With ωB97M-V//ωB97X-D3(BJ), we obtain for removal of one neutral bromine atom from gaseous FeBr2(CO)⁻ to leave FeBr(CO)⁻ (remark: not checked against measurements; spin-contaminated) an E_diss at 0 K of 4.03 eV. Calculations on an O atom (in C2F3O2; bonded to C, and to Si of the surface) of the adsorbed product of the step OH* + CF3COOH → O2CCF3* + H2O on amorphous SiO2 surface with OH at an areal density of 4.1 nm⁻² (at a coverage of 0.69/nm²) with PBEsol ΔSCF on r2SCAN+rVV10 geometries (remark: not checked against measurements; one small patch, and a learned potential made the glass; the surface is metastable, as it has a lower form; the product may have lower forms) yield an O 1s core-level shift with respect to C-bound O in gaseous CF3COOH of 0.27 eV. With LAK on r2SCAN geometries, we obtain for an O atom (neighbours Ga at 1.85 Å (which has 4 O), Ga at 1.87 Å (4 O), Zn at 2.02 Å (5 O); 2.61 Å from the defect) at interstitial H (charge 0; as H on metal; nearest metals Zn at 1.8 Å, Ga at 2.8 Å, Zn at 2.9 Å, Zn at 3.0 Å and Zn at 3.2 Å) in amorphous In-Ga-Zn-O (In:Ga:Zn = 1:3:6) (remark: a learned potential made the glass; the structure isn't a minimum in HSE06; this form is never the stable one in HSE06) a ¹⁷O isotropic hyperfine coupling constant of -30.7 MHz, a ¹⁷O HFC tensor principal value of least magnitude of -21.8 MHz, a ¹⁷O hyperfine tensor eigenvalue of second-largest magnitude of -22.1 MHz and a ¹⁷O hyperfine tensor eigenvalue of greatest magnitude of -48.1 MHz. Calculations on the gas-phase dissociative ionization e⁻ + CoMe(CO)4 → CoMe(CO)3⁺ + CO + 2 e⁻ with PBE0-D3(BJ)//ωB97X-D3(BJ) (remark: not checked against measurements; the double hybrid and the other functionals disagree) yield a minimum energy thermochemically required for the reaction at 0 K of 8.55 eV. Calculations on the reaction Si-N + H2S → Si-SH + H-N of one molecule with one Si-N bond in amorphous SiN:H containing 20 at.% hydrogen (modeled as Si44N62H26) (in the pre-reactive complex formed at one typical 1.75 Å bond, where the Si to be attacked has 4 N neighbours in the host and the leaving N binds 3 Si at 112° and 124° to that bond) with r2SCAN+rVV10 (remark: the glass is a bond-switching model) yield a Bader atomic charge Q of the attacked silicon centre of 3.09 e, a Bader charge q(N) of the leaving atom of -2.29 e, a Bader charge of the molecule-derived S of 0.04 e and a QTAIM charge of the transferred H atom of -0.04 e. Calculations on the reaction SiMe3Cl → SiMe3* + Cl* (SiMe3Cl = chlorotrimethylsilane) on pristine (100) surface of TiN (10 Pa gas pressure, 1.16 nm² cell) with transition-state theory on optB88-vdW//r2SCAN+rVV10 (remark: r2SCAN+rVV10 missed its lab check on sticking probabilities; its electronic state is in doubt) yield an Arrhenius activation energy of the reaction from the adsorbed state at 250 °C of 0.86 eV, a base-10 logarithm of the unimolecular rate constant from the adsorbed state in s⁻¹ at 250 °C of 4.1, a decadic logarithm of the reverse reaction rate constant, k in s⁻¹, at 250 °C of 2.3 and a log10 of the forward rate per site in s⁻¹ at 250 °C, ignoring the reverse reaction of -1.9. With r2SCAN+rVV10, we obtain for trisilylamine adsorbed on Ir(111), with a quarter layer of O in fcc hollows (2×2) (molecular adsorbate, areal density 0.98 nm⁻²) (remark: at best metastable, as a reacted form is lower in r2SCAN+rVV10) a net atoms-in-molecules (Bader) charge on the adsorbate of 0.19 e and a Φ(with adsorbate) − Φ(without adsorbate) of -0.87 eV. Calculations on wurtzite Al0.75Sc0.25N with Lu on 8.33% of the cation sites (stress-free, one quasi-random Al32Sc12Lu4N48 cell) with HSE06 (remark: this method missed its lab check) yield a computed band gap (counting any defect levels) of 4.66 eV. Calculations on the reaction O-H* + HfCp2Me2 → O-Hf(C5H5)2Me* + CH4 (HfCp2Me2 = bis(cyclopentadienyl)dimethylhafnium) at a full inhibitor layer of aniline (bound by aniline + OH* → C6H6N* + H2O; 4.2 per nm²) on a-HfO2 slab with 6.7 surface OH per nm² (10 Pa gas pressure, 1.19 nm² cell) with transition-state theory on optB88-vdW//r2SCAN+rVV10 (remark: not checked against measurements; from a constrained structure, not a true saddle; one patch of a glass that a learned potential made; with estimated vibrations) yield a base-10 logarithm of the unimolecular rate constant from the adsorbed state in s⁻¹ at 250 °C of -45.8. With rev-vdW-DF2//r2SCAN+rVV10, we obtain for the reaction C4H9S* → C4H8 + S* + H* at a full inhibitor layer of butanethiol (bound by BuSH + OH* → C4H9S* + H2O; 4.1 per nm²) on W native oxide, modeled as a-WO3 with 4.1 OH/nm² (1.46 nm² of surface per supercell) (remark: r2SCAN+rVV10 missed its lab check on layers' densities and losses; one patch of a glass that a learned potential made) a barrier height of 1.67 eV, a ΔE_rxn (adsorbed products) of 0.92 eV, a ΔE_rxn (separated products) of 1.39 eV and a ΔE_des (gaseous product) of 0.48 eV. With r2SCAN, we obtain for a free-standing 1.1 nm thick (111) film of Rh (Fm-3m) (5 atomic layers, with 8 Cl atoms/nm² adsorbed in an ordered layer on the top face) (remark: not checked against measurements; the adsorbed atoms are so close that they probably repel and overlap; for the clean film: magnetic here, unlike the bulk, perhaps spuriously) an adsorption energy per Cl atom relative to ½ Cl2 (negative = bound, no ZPE) of -1.35 eV. Calculations on zinc blende AlN with Ca on 16.7% of the cation sites and Ta on 8.33% of the cation sites (stress-free, one quasi-random Al36Ca8Ta4N48 cell) with r2SCAN+rVV10 (remark: not checked against measurements) yield a total energy relative to the wurtzite structure of 116.2 meV per formula unit. Calculations on the gas-phase reaction ScCp2(OMe) → ScCp2 + OMe with ωB97M-V//PBE0-D3(BJ) (remark: not checked against measurements; unsure, as CCSD(T) disagrees) yield a BDE at 298 K of 428.1 kJ mol⁻¹, a reaction Gibbs free energy at 298 K and 1 bar of 375 kJ mol⁻¹, a reaction Gibbs free energy at 500 K and 1 bar of 339 kJ mol⁻¹ and a reaction Gibbs free energy at 700 K and 1 bar of 303 kJ mol⁻¹. Calculations on aqueous Si–C hydrolysis by H2O in SiC or SiCO modeled as a Si(OH)3-CH2SiH3 cluster (extra explicit H2O: 3, medium: pure water, mechanism: associative) with ωB97M-V/C-PCM//B3LYP-D4 (remark: this method missed its lab check; in ωB97M-V/SMD it lies below a neighboring minimum, so is no barrier from that side) yield a free energy of TS1 with respect to the isolated reactants at 25 °C (Si–O formation with 2 H transfers) of 117.2 kJ mol⁻¹. Calculations on Ba-substituted Pbca HfO2 (antipolar orthorhombic), Ba/(all cations) = 3.12%, compensating O vacancy site fraction = 1.56% (in-plane cell vectors of the polar phase's (001) plane scaled by -1% biaxial strain, own orientation of lowest energy, one special quasi-random Hf31BaO63 cell) with PBEsol (remark: not checked against measurements) yield a shortest lattice parameter of the pseudocubic cell of 4.970 Å, a b_pc (a_pc ≤ b_pc ≤ c_pc) of 5.102 Å and a maximum pseudocubic lattice parameter of 5.196 Å. Calculations on the reaction O-H* + Hf(OtBu)4 → O-Hf(OtBu)3* + tBuOH (Hf(OtBu)4 = tetrakis(tert-butoxo)hafnium) on β-Si3N4(0001) with 6.0 OH and 6.0 NH per nm² (1.50 nm² cell, gas at 10 Pa) with transition-state theory on rev-vdW-DF2//r2SCAN+rVV10 (remark: this method missed its lab check on sticking probabilities; the slab has a lower form) yield an Arrhenius activation energy of the reaction from the adsorbed state at 250 °C of 0.37 eV, a base-10 logarithm of the unimolecular rate constant from the adsorbed state in s⁻¹ at 250 °C of 7.1, a decadic logarithm of the reverse reaction rate constant, k in s⁻¹, at 250 °C of 4.5 and a log10 of the reaction probability per surface collision at 250 °C of -7.0. Calculations on the Si_3≡Si• defect near the interface of SiO2 on Si-strained Si0.75Ge0.25(001) (0.8 Å into the Si0.75Ge0.25 from interface 2, total charge 0, reaction: Si-H → H in one of that atom's back bonds) with r2SCAN (remark: one path at one site in one model; only H's modes are counted; the same calculation in HSE06 missed its lab check) yield a ΔE_ZPE‡ (forward, H) of -0.057 eV, a zero-point energy correction to the forward activation energy, with deuterium of -0.041 eV, a zero-point vibrational energy correction to the reverse activation barrier, ordinary hydrogen (¹H) of -0.033 eV, a ΔE_ZPE,rev (D) of -0.024 eV, a reaction ZPE change, products minus reactants, with ¹H of -0.024 eV and a ZPE correction to the reaction energy (D) of -0.017 eV. With HSE06 on r2SCAN geometries, we obtain for the intrinsic stacking fault (ISF) on (111) in boron nitride (F-43m) a −eΔφ across the fault, going toward the cation face (φ = electrostatic potential) of 0.087 eV. With PBEsol, we obtain for LaScO3 crystallized in a perovskite lattice ((111) film, +2% epitaxial strain, P21/c structure, pseudocubic cell with a ≤ b ≤ c) (remark: the same calculation in PBEsol on the r2SCAN+rVV10 structure missed its lab check) a high-frequency dielectric constant along a of 5.12, an ion-clamped dielectric constant along b of 5.12 and an electronic (ion-clamped) permittivity along c of 4.95. Calculations on the gas-phase oxidative addition WCp2 + CH3OH → WH(CH3O)Cp2 with ωB97M-V//ωB97X-D3(BJ) yield an Eckart tunneling correction factor for the highest transition state on the singlet pathway at 100 °C of 3.2, an Eckart tunneling correction factor for the highest transition state on the singlet pathway at 200 °C of 2, an Eckart tunneling correction factor for the highest transition state on the singlet pathway at 300 °C of 1.6 and an Eckart tunneling correction factor for the highest transition state on the singlet pathway at 400 °C of 1.4. With a collision-limit estimate on PBE0-D3(BJ), we obtain for the gas-phase reaction AlCl2(iPr-amd) → AlCl2 + iPr-amd (iPr-amd: N,N'-diisopropylacetamidinato) (remark: not checked against measurements) an upper bound on log10(k∞/s⁻¹) at 200 °C of -36.1, an upper bound on log10(k∞/s⁻¹) at 300 °C of -26.2 and an upper bound on log10(k∞/s⁻¹) at 400 °C of -19.2. With LAK on r2SCAN geometries, we obtain for an H atom (neighbours Ga at 1.63 Å (which has 3 O), In at 2.06 Å (5 O); nearest O at 2.64 and 2.65 Å) at an O vacancy holding one H (charge 0; as H on metal; the missing O was bonded to 2 In and 1 Ga; nearest metals Ga at 1.8 Å, In at 2.2 Å, In at 2.3 Å, Ga at 3.0 Å and Ga at 3.4 Å) in amorphous In-Ga mixed oxide with a molar In-to-Ga ratio of 1:2 (remark: not checked against measurements; a learned potential made the glass; this form is never the stable one in HSE06) a ¹H isotropic hyperfine coupling constant of 60.3 MHz, an A_min(¹H) (hyperfine principal value of smallest magnitude) of 56.0 MHz, a ¹H A-tensor principal value (middle by absolute value) of 57.3 MHz and a principal ¹H hyperfine coupling constant of greatest magnitude of 67.5 MHz. Calculations on a F interstitial defect paired with B replacing C in 4H-carborundum (4H polytype, charge +1, spin 1/2, on the quasi-cubic site of C, about Cs symmetry, nucleus: Si with 3 C at 1.87 to 1.90 Å and 1 B at 1.92 Å, 1.92 Å from the atom with the most spin, mean of 2 alike) with HSE06 (remark: the isotropic part lacks core polarization) yield a smallest-magnitude principal value of the ²⁹Si hyperfine tensor of 6.21 MHz, a ²⁹Si principal hyperfine coupling constant (intermediate in magnitude) of 14.9 MHz and a largest-magnitude principal value of the ²⁹Si hyperfine tensor of 16.2 MHz. Calculations on polar o-ZrO2 co-doped on the cation sublattice with Lu (3.12%) and Nb (3.12%) (unstressed, one Zr30LuNbO64 special quasi-random structure, single-domain, long axis labelled 1, positive 3 along the polarization relative to the fluorite parent phase) with LDA (remark: not checked against measurements) yield a piezoelectric coefficient e33 of -1.76 C m⁻², a piezoelectric coefficient e31 of -1.29 C m⁻², a piezoelectric coefficient e32 of -1.71 C m⁻², a piezoelectric coefficient e15 of -0.19 C m⁻² and a piezoelectric coefficient e24 of 0.79 C m⁻².